Calculated properties

formula  space group  case  method  remark  result
SiC  P63mc  Ga on Si's site at the C core of the basal 90° Shockley partial, 4H polytype, Burgers vector 1/3⟨1-100⟩, line along ⟨11-20⟩, glide plane (0001), core structure: glide set, with the double-period reconstruction, one defect per 12.3 Å of line  HSE06 on r²SCAN geometries  the same calculation in r2SCAN missed its lab check in Si  binding energy to the dislocation (positive if they attract, charge -1) 0.51 eV; binding energy to the dislocation (positive if they attract, charge 0) 0.96 eV
silicon  Fd3̄m, no. 227  B dopant on the Si lattice site at the Shockley partial with 90° between its line and Burgers vector, Burgers vector 1/6⟨112⟩, line along ⟨110⟩, glide plane (111), core structure: glide set, with the double-period reconstruction, one defect per 15.4 Å of line  dielectric-dependent r²SCAN hybrid on r²SCAN geometries  the same calculation in r2SCAN missed its lab check  binding energy to the dislocation (positive if they attract, charge -1) 0.41 eV
ruthenium  P6₃/mmc, no. 194  substitutional Pt solute on the Ru site at the core of a basal-slip ⟨a⟩ edge dislocation, b = 1/3⟨11-20⟩, ξ ∥ ⟨1-100⟩, gliding on (0001), periodic images of the defect 9.3 Å apart along the line  DFT-PBEsol  the same calculation in r2SCAN missed its lab check in other metals  binding energy to the dislocation (positive if they attract) 0.62 eV
tungsten  Im3̄m, no. 229  scandium replacing tungsten at the pure edge (1/2)⟨111⟩ dislocation, b = 1/2⟨111⟩, line direction ⟨112⟩, slip plane (110), defect spacing of 7.7 Å along the line  RPBE on PBEsol geometries  the same calculation in r2SCAN missed its lab check  binding energy to the dislocation (positive if they attract) 1.09 eV